First-principles data

Mo7 Ti1 (space group No. 12) (-3% strain along the [001] axis, no transverse cell relaxation) was studied in PBEsol, where its calculated band gap E_g equals 0.0 eV.
δ2-molybdenum mononitride ((0001) biaxial strain, ε = +4.5%) was studied in PBE, where its lattice parameter a equals 2.987 Å, its cell length c equals 5.554 Å, its ρ equals 8.510 g/cm³, its mean NN distance equals 2.214 Å, its shortest Mo nearest-neighbour distance equals 2.214 Å and its longest Mo–neighbour distance in the first coordination sphere equals 2.214 Å. Measurements on unstrained MoN (phase not stated) find a density of 9180 kg/m³.
Within PBE, In4 S5 Se1 (space group No. 5) (under 2 GPa pressure) is found to have a mean atomic volume of 23 Å^3/atom.
Mn3Fe3GaGe (space group P4mm) (+2.25% biaxial strain in the (001) plane, other dimensions held) was studied in PBE, where its calculated band gap E_g equals 0.0 eV.
Within r2SCAN, Nb1 O4 Sb1 (space group No. 2) is found to have a calculated band gap E_g of 2.6 eV. In experiments on Nb1 O4 Sb1 (Pna21), the band gap is 3.1 eV (powder).
Within LDA, PZT 50/50 (space group No. 160) (+1% biaxial strain in (0001), no Poisson relaxation) is found to have a reciprocal of the direction-averaged inverse hole effective mass of 0.655 m₀.
Within PBEsol, CuIn2GeO6 (space group P-6m2) is found to have a DOS within ~0.2 eV of E_F of 0.122 states/eV per atom, a spin polarization around the Fermi energy of 12.64 % and a largest atomic spin magnetic moment of 0.603 Bohr magnetons.
A sheet of Sn2NBr (+1.6% uniaxial strain in its plane, at right angles to a shortest lattice vector) was studied in WC, where its VBM depth below vacuum equals 5.6 eV.
Within PET-OMAD-S (machine-learned potential), Ge1 Si1 Sn2 (space group No. 25) ((100) biaxial strain, ε = -0.75%) is found to have a mean atomic volume of 27 Å^3/atom.
Within PBE0@PBE, an ultrathin sheet of molybdenum diselenide is found to have a calculated smallest direct gap of 2.878 eV.
BaSrTiRuO6 (space group P4mm) (-1.5% biaxial strain in the (110) plane) was studied in CHGNet 0.3.0 (machine-learned potential), where its E(ε) − E(0) equals 4.832 meV/atom and its avg. in-plane stress (+ = tension) equals -4.149 GPa.
Within WC, La3ScN (space group Pm-3m) is found to have a DOS within ~0.2 eV of E_F of 1.108 states/eV per atom.
Re2 S3 Se1 (space group No. 156) was studied in optB88-vdW, where its mean atomic volume equals 19 Å^3/atom.
Within r2SCAN+D3(BJ)-ATM, Nb1 O10 Ta1 V2 (space group No. 6) (remark: doubtful: it includes the strain energy of another functional's geometry) is found to have an E_f of -2.7 eV atom⁻¹.
Al2 Co1 Ni2 Ti1 (space group No. 38) (-0.8% axial strain in the [010] direction) was studied in r2SCAN, where its longest Ti–neighbour distance in the first coordination sphere equals 3.141 Å and its mean strain normal to the load axis equals 0.266 %.
A sheet of BiSbSe3 (-2% uniaxial strain along a shortest lattice vector) was studied in HSE06@PBE (remark: doubtful), where its conduction band minimum below the vacuum level equals 4.8 eV.
Within MACE-MPA-0 (machine-learned potential), N6 Ta5 (space group No. 193) ((10-10) biaxial strain, ε = +1.5%) is found to have an E(ε) − E(0) of 8.663 meV/atom and an avg. in-plane stress (+ = tension) of 8.178 GPa.
cubic perovskite cesium calcium bromide (space group No. 221) (under 6 GPa pressure) was studied in RPBE, where its calculated smallest direct gap equals 4.917 eV.
Al1 Ga2 N3 (space group No. 9) (-0.5% axial strain in the [100] direction) was studied in TASK, where its average electron effective mass equals 0.25 m₀.
Within WC, a sheet of MgO is found to have a VBM depth below vacuum of 4.6 eV.
In3 O6 Sc1 (space group No. 146) was studied in WC (remark: doubtful: it includes the strain energy of another functional's geometry), where its E_f equals -2.1 eV atom⁻¹.
Within PET-MAD-S 1.6 (machine-learned potential), C1 N4 Ta2 Ti3 (space group No. 8) is found to have a lowest zone-center optical phonon frequency (negative if imaginary) of 130.3 1/cm.
Within r2SCAN, Co4 Ge1 Ti1 (space group No. 187) is found to have a calculated band gap E_g of 0.0 eV.
Within PBE, Ge2 Nb1 Ti1 (space group No. 65) (under 2.5 GPa pressure) is found to have a DOS within ~0.2 eV of E_F of 0.545 states/eV per atom and an average Fermi velocity of 4.121 10⁵ m/s.
Within PBE, Al1 As1 Ga3 P3 (space group No. 8) ((001) biaxial strain, ε = +1.5%) is found to have a longest P–neighbour distance in the first coordination sphere of 2.421 Å and an out-of-plane strain normal to (001) of -1.020 %.
SnSiO4 (space group Cmmm) (+1% biaxial strain in the (001) plane) was studied in PBEsol (remark: without LO-TO splitting), where its ω_max(Γ) equals 807 1/cm.
Within HSE06, Cd2 S1 Se1 (space group No. 160) is found to have a calculated smallest direct gap of 1.708 eV.
Bi2 Co1 O6 Sn1 (space group No. 146) was studied in SevenNet-0 (machine-learned potential), where its Voigt–Reuss–Hill shear modulus equals 28.65 GPa, its polycrystalline Young's modulus (Hill) equals 77.12 GPa, its c11 equals 156.4 GPa, its c12 equals 100.1 GPa, its c13 equals 43.46 GPa and its c33 equals 103.8 GPa.
Within PBE, chalcostibite copper antimony disulfide ((001) biaxial strain, ε = -0.8%) is found to have a reciprocal of the direction-averaged inverse hole effective mass of 2.145 m₀, an E(ε) − E(0) of 0.856 meV/atom and an avg. in-plane stress (+ = tension) of -0.740 GPa.
Ag2 Ga1 In1 Te4 (space group No. 40) ((001) biaxial strain, ε = +1%) was studied in PET-OMAD-S (machine-learned potential), where its mean atomic volume equals 32 Å^3/atom.
Ge1 O6 Sn1 Zn2 (space group No. 146) was studied in MACE-MPA-0 (machine-learned potential), where its mean atomic volume equals 11 Å^3/atom.
Mg3 O4 Zn1 (space group No. 123) (-1.2% axial strain in the [001] direction) was studied in vdW-DF-cx, where its E(ε) − E(0) equals 1.035 meV/atom and its applied uniaxial stress (σ > 0 for tension) equals -2.929 GPa.